DFT results

gas-phase bond cleavage in IrF2Cl⁻ yielding IrF2 + Cl⁻ by ωB97M-V//ωB97X-D3(BJ) (remark: not checked against measurements; a ground state's spin is unsure) => E_diss at 0 K 2.01 eV